AuCd2GaO4 (gold cadmium gallium oxide) (space group Aem2) by TPSS => DOS within ~0.4 eV of EF 0.253 states/eV per atom
FePt2Au3 intermetallic (space group Cm) by SCAN+rVV10 (remark: doubtful: it includes the strain energy of another functional's geometry) => formation enthalpy -0.04 eV atom⁻¹
LaY4Cu5 (space group P4/mmm), Lu substituting for Y (site 2 of 2), 1 in 16 by optPBE-vdW => DOS within ~0.4 eV of EF 0.790 states/eV per atom
KGaSe2 (potassium gallium selenide) (space group C2/c), (001) slab, 10.7 Å film by hybrid DFT (HSE06) => specific surface energy 0.30 J/m^2
ScPd14Zn intermetallic (space group P4/mmm), neutral missing Pd atom (site 5 of 5), 32-atom cell, from the pure elements by optB88-vdW (remark: doubtful: it includes the strain energy of another functional's geometry) => energy of formation 1.10 eV
Sc5NO5 (space group C2/m), neutral missing O atom (site 3 of 3), 33-atom cell by hybrid DFT (HSE06) => DOS within ~0.4 eV of EF 0.217 states/eV per atom
Cs2As3 (space group Fmmm) by DFT (r2SCAN) => atomic volume 40.6 Å^3/atom
BeHgZnS3 (beryllium mercury zinc sulfide) (space group Imm2), As on the S site (next to 2 Be), 1 in 15 by DFT (r2SCAN) => net magnetic moment of the simulation cell (spin only) 1 μ_B, largest on-site spin moment 0.217 μ_B
BaRh2Sb (barium rhodium antimonide) (space group R-3m), (10-10) slab, 5.2 Å film by DFT (r2SCAN) => DOS within ~0.2 eV of EF 0.787 states/eV per atom
LiFeTi2O6 (lithium iron titanium oxide) (space group R3), Zn on the Li site, 1 in 4 by DFT (PBEsol) (remark: not the ground state) => net magnetic moment of the simulation cell (spin only) 19 μ_B, largest on-site spin moment 3.733 μ_B
HfTa2C2 (hafnium tantalum carbide) (space group Immm), (010) slab, 6.5 Å film by hybrid DFT (HSE06) (remark: doubtful: it includes the strain energy of another functional's geometry) => specific surface energy 2.38 J/m^2
GaS (gallium sulfide) (space group R-3m), Sb on the S site, 1 in 26 by r²SCAN+D3(BJ) => lattice parameter a 3.619 angstrom, c-axis length 23.12 angstrom, mean dopant-site bond length (CN = 3) 2.555 angstrom, change in average atomic volume 1.254 %